Calculated properties

Q: What does r²SCAN + spin-orbit coupling give for KMgAlCl6 (space group P-31c)?
A: The SOC-induced valence-band spin splitting is 0.00 meV, the spin-splitting coefficient αVB is 0.00 eV Å, the conduction-electron spin splitting is 0.00 meV and the spin-splitting coefficient α for conduction electrons is 0.00 eV Å.

Task: estimate the r²SCAN result for BaCuZn2 (space group R3m).
Answer: interband part of Im ε(ω) at a photon energy of 3 eV 5.1 and interband part of Im ε(ω) at a photon energy of 5 eV 4.1

Q: What does r²SCAN+rVV10 give for Ac4IrBr5 (space group Immm)?
A: The average QTAIM charge of Ac is 1.69 e, the average QTAIM charge of Ir is -2.68 e and the average QTAIM charge of Br is -0.82 e.

Task: estimate the r²SCAN+rVV10 result for Ba2GaSbN (space group P21/m).
Answer: Ba 5d PDOS at EF (states/eV/Ba atom) 0.50, Ga 4s PDOS at EF (states/eV/Ga atom) 0.065, Ga 4p PDOS at EF (states/eV/Ga atom) 0.35, Sb 5s PDOS at EF (states/eV/Sb atom) 0.026, Sb 5p PDOS at EF (states/eV/Sb atom) 0.24 and N 2p PDOS at EF (states/eV/N atom) 0.15

Q: What does r²SCAN give for SrPd2Al9 (space group I41/amd)?
A: The unsigned quadrupole coupling constant (QCC) of Pd is 26.5 MHz and the position of the highest-frequency peak in the palladium NQR spectrum is 7.18 MHz.

Task: estimate the r²SCAN result for Mg2Ir5AlB2 (space group P4/mbm).
Answer: interband part of Im ε(ω) at a photon energy of 0.5 eV 39, interband part of Im ε(ω) at a photon energy of 0.75 eV 46, interband part of Im ε(ω) at a photon energy of 1 eV 22, interband part of Im ε(ω) at a photon energy of 1.25 eV 12, interband part of Im ε(ω) at a photon energy of 1.5 eV 10 and interband part of Im ε(ω) at a photon energy of 2 eV 14

Task: estimate the r²SCAN+rVV10 result for Ba2LuS3Br (space group P4/nmm).
Answer: in-plane (ab) hole effective mass 0.67 m_e

Task: estimate the r²SCAN result for Sr2PtAgSn2 (space group Pmc21).
Answer: interband part of Im ε(ω) at a photon energy of 0.5 eV 55, interband part of Im ε(ω) at a photon energy of 0.75 eV 34, interband part of Im ε(ω) at a photon energy of 1 eV 26, interband part of Im ε(ω) at a photon energy of 1.25 eV 17, interband part of Im ε(ω) at a photon energy of 1.5 eV 12 and interband part of Im ε(ω) at a photon energy of 2 eV 10

Task: estimate the r²SCAN result for Ti3Ir3Al2 (space group R3m).
Answer: average volume of titanium atoms by Bader partitioning 10.0 Å^3, average volume of iridium atoms by Bader partitioning 24.8 Å^3 and average volume of aluminum atoms by Bader partitioning 6.2 Å^3

Task: estimate the r²SCAN result for Co5Pt2 (space group C2/m).
Answer: N(EF) with SOC 0.81 per eV per atom and E_coh (SOC) 4.84 eV per atom

Q: What does r²SCAN shifted to the HSE06 gap give for Zn3TeO6 (space group C2/c)?
A: The static refractive index n(0) is 1.93, the high-frequency dielectric constant is 3.71, the RI at 589 nm is 1.97, the optical birefringence (λ → ∞) is 0.021, the birefringence at 589 nm is 0.021 and the νd is 30.

Q: What does r²SCAN+rVV10 give for SrTe3 (space group Pnma)?
A: The ΔEf is -0.92 eV per atom.

Q: What does r²SCAN give for SrMgAu2Al (space group I-4m2)?
A: The interband part of Im ε(ω) at a photon energy of 0.5 eV is 75, the interband part of Im ε(ω) at a photon energy of 0.75 eV is 31, the interband part of Im ε(ω) at a photon energy of 1 eV is 35, the interband part of Im ε(ω) at a photon energy of 1.25 eV is 30, the interband part of Im ε(ω) at a photon energy of 1.5 eV is 23 and the interband part of Im ε(ω) at a photon energy of 2 eV is 10.

Q: What does r²SCAN+rVV10 give for Ba7Bi4O (space group C2/m)?
A: The theoretical bandgap energy is 1.14 eV.

Q: What does r²SCAN give for Sc4PdC2 (space group Cmcm)?
A: The net magnetization is 0.15 T and the spin polarization at EF is 50 %.

Q: What does r²SCAN give for beta-NaFeO2-type lithium gallium selenide?
A: The single-crystal elastic constant C11 is 68.3 GPa, the single-crystal elastic constant C12 is 30.7 GPa, the single-crystal elastic constant C13 is 20.7 GPa, the single-crystal elastic constant C22 is 56.8 GPa, the single-crystal elastic constant C23 is 22.9 GPa and the single-crystal elastic constant C33 is 75.5 GPa.